Simulation summary

## bare Mo(110), reaction C4H9S* + H2O → BuSH + OH* at a full inhibitor layer of butanethiol (bound by BuSH → C4H9S* + ½ H2; 5.9 per nm²), 1.54 nm² cell
r²SCAN+rVV10 results
d_TS(H–S) of the bond formed in the reaction: 1.56 Å
O–H separation at the saddle point for the bond that breaks: 1.23 Å
S-Mo interatomic distance at the TS geometry (min. of 4 bonds broken in the reaction): 2.45 Å
longest of the 4 scissile S–Mo bond lengths in the TS geometry: 3.67 Å
lower bound on the imaginary frequency of the transition state: 756 cm-1
zero-point vibrational energy (ZPVE) correction to the transition-state energy vs separated reactants: -0.04 eV

## bare copper(111), reaction C4H9S* + NH3 → BuSH + NH2* at a full inhibitor layer of butanethiol (bound by BuSH → C4H9S* + ½ H2; 6.1 per nm²), 1.48 nm² of surface per supercell
r²SCAN+rVV10 results
d_TS(H–S) of the bond formed in the reaction: 1.42 Å
N–H separation at the saddle point for the bond that breaks: 1.71 Å
S-Cu interatomic distance at the TS geometry (min. of 3 bonds broken in the reaction): 2.37 Å
longest of the 3 scissile S–Cu bond lengths in the TS geometry: 3.09 Å
lower bound on the imaginary frequency of the transition state: 160 cm-1
zero-point vibrational energy (ZPVE) correction to the transition-state energy vs separated reactants: -0.03 eV